compound & space group & case & functional & calculated band gap [eV] \\
\hline
In₂B₂N₃As & Imm2, orthorhombic & - & AM05 & 0.00 \\
ReSTe & F-43m & +1% biaxial strain in the (111) plane & HSE06 & 0.43 \\